Computed values

Task: estimate the a mean-field microkinetic model on r²SCAN+rVV10//rev-vdW-DF2 (worse than guessing on published processes) result for the thermal ALD cycle MoOCl$_4$ → purge → SiH$_2$Cl$_2$ → purge for Mo$_3$Si on the Si-terminated (110) surface of Mo$_3$Si (doses: 10 Pa for 2 s then 100 Pa for 10 s, with 5 s purges) (remark: this model missed its lab check; some by-products' volatility is assumed; saturation is unsure, as dense layers rebuild the surface; no growth of Mo3Si, with solid SiO2 favoured; that may be false, as this functional puts deposition too far uphill).
Answer: net GPC (Mo, 100 °C) 0.00 atoms/nm², net GPC (Si, 100 °C) 0.00 atoms/nm², net GPC (Mo, 200 °C) 0.00 atoms/nm² and net GPC (Si, 200 °C) 0.00 atoms/nm²

Task: estimate the transition-state theory on r²SCAN+rVV10 result for (cyclopentadienyl)tris(dimethylamido)hafnium adsorbed on a full inhibitor layer of acetic acid (bound by AcOH → C2H3O2* + ½ H2; 7.4 per nm²), less one molecule per cell, on bare W(110) surface (1.48 nm² cell, gas at 10 Pa) (remark: not checked against measurements; with estimated vibrations).
Answer: log10 θ$_{eq}$ of the intact molecule at 250 °C, neglecting reactions -11.2